Computed values

[r2SCAN meta-GGA] (10-10)-oriented Hf3RhPd2Al3 surface (P-62m, hexagonal), 6.2 Å slab: average nearest-neighbor distance = 2.594 Å, film thickness (nucleus to nucleus) = 4.557 Å, minimum distance between any two atoms = 2.490 Å
[HSE06 hybrid DFT] Ta2TiO6 (P42/mnm, tetragonal), neutral Ta antisite on the Ti site (Ta_{Ti}), 36-atom simulation cell, with respect to the elemental phases (remark: doubtful: it includes the strain energy of another functional's geometry): formation enthalpy = 1.81 eV